{"formula": "amorphous InGaZnO4 quenched at 270 K/ps", "case": "Ga atom (bonded to 5 O; to 4 O without the defect; 3.29 Å from the defect) at an O vacancy (charge +2; the missing O was bonded to 2 In, 1 Ga and 1 Zn; nearest metals In at 2.3 Å, Zn at 2.5 Å, In at 3.0 Å, Ga at 3.3 Å and Ga at 3.4 Å)", "xc": "r2SCAN meta-GGA", "remark": "such values missed their lab check; a learned potential made the glass; includes a lasting rearrangement of the glass", "gallium-71 quadrupolar coupling C_Q [MHz]": -4.3, "quadrupolar asymmetry": 0.68}
{"formula": "vapor-phase conversion of Rh(CH2CHCH2)(CO)2 and SiH2Cl2 into RhCl(CO)2 and SiH2ClCH2CHCH2 by exchange of ligands", "xc": "ωB97M-V//ωB97X-D3(BJ)", "Eckart tunneling coefficient of the highest-lying transition state at 100 °C": 1, "Eckart tunneling coefficient of the highest-lying transition state at 200 °C": 1, "Eckart tunneling coefficient of the highest-lying transition state at 300 °C": 1, "Eckart tunneling coefficient of the highest-lying transition state at 400 °C": 1}
{"formula": "wurtzite GaN with 4.17% B on the cation sublattice", "case": "(0001) film, biaxial strain ε = -3%, one quasi-random cation arrangement in a Ga46B2N48 cell", "xc": "HSE06 on r2SCAN+rVV10 geometries", "remark": "this method missed its lab check", "calculated energy gap (counting any defect levels) [eV]": 3.47}
{"formula": "tetragonal (P42/nmc) HfO2 with Zn on 9.38% of the cation sites and compensating vacancies on 4.69% of the O sites", "case": "stress-free, one quasi-random Hf29Zn3O61 cell", "xc": "r2SCAN+rVV10", "remark": "not checked against measurements; the tetragonal cell is distorted, and is tetragonal only on average", "shortest cell edge in the pseudocubic setting [Å]": 5.063, "intermediate pseudo-cubic cell parameter [Å]": 5.074, "longest pseudocubic lattice parameter [Å]": 5.096}
{"formula": "reaction of ZnCl2 with HCOOH to form Zn(HCOO)Cl and HCl in the gas phase", "xc": "r2SCAN-D4//ωB97X-D3(BJ)", "enthalpy of reaction at 298 K [kJ/mol]": 24.3}
{"formula": "Al at the coincidence interface of Mo(110) with bcc Ta(110)", "case": "one solute atom per 0.63 nm², matched at 9:8 surface cells, rotated by 19.5°, Ta strained by 1.1% and 1.1%", "xc": "r2SCAN meta-GGA", "remark": "this method missed its lab check; an idealized interface, with no sites tried inside the Ta; an atom of the conductor has entered the other material", "Rice-Wang change in work of separation per solute atom, solute on the Mo fracture surface (negative if embrittling) [eV]": -0.91, "segregation-induced change in ideal work of fracture per unit area, solute ending up on the Mo fracture surface [J m⁻²]": -0.23}
{"formula": "Ga-Zn-O in the amorphous phase (Ga:Zn at. ratio 5:1)", "case": "Ga atom (neighbours O at 1.83, 1.92 and 1.96 Å; H at 2.19 Å; nearest metal Ga at 2.87 Å; 1.34 Å from the defect) with the most spin in its sphere at an O vacancy holding one H (charge 0; as H on metal; the missing O was bonded to 3 Ga; nearest metals Ga at 1.3 Å, Ga at 1.7 Å, Ga at 2.8 Å, Ga at 3.3 Å and Ga at 3.5 Å)", "xc": "r2SCAN meta-GGA", "remark": "not checked against measurements; a learned potential made the glass; this method's Ga and In couplings were 30 to 70% too small in two measured radicals; the isotropic part lacks core polarization; this form is never the stable one in HSE06", "isotropic hyperfine coupling a_iso of gallium-69 [MHz]": 1740, "smallest-magnitude principal value of the ⁶⁹Ga hyperfine tensor [MHz]": 1689, "⁶⁹Ga hyperfine principal value (intermediate in magnitude) [MHz]": 1695, "largest-magnitude principal value of the ⁶⁹Ga hyperfine tensor [MHz]": 1837}
{"formula": "B in an interstitial site at the (011) twin boundary of MnP-structured NiSi", "case": "0.66 nm² per solute atom", "xc": "r2SCAN meta-GGA", "remark": "not checked against measurements", "lowest segregation energy relative to an interstitial site in bulk NiSi (negative = favored) [eV]": -0.50}